Q: What does DFT-r2SCAN give for substitutional As on the O site in alpha-Al$_{2}$O$_{3}$ (charge-neutral, 1 unpaired spin)?
A: The nearest-neighbor As–Al distance (2 Al atoms) is 2.14 angstrom, the longitudinal force constant Φ$_{L}$(As–Al) for the 2 Al atoms nearest to As is 19.8 eV/Å², the As–Al distance (3rd to 4th nearest Al atoms) is 2.27 angstrom and the spring constant for stretching between arsenic and the 3rd to 4th closest aluminum atoms is 11.0 eV/Å².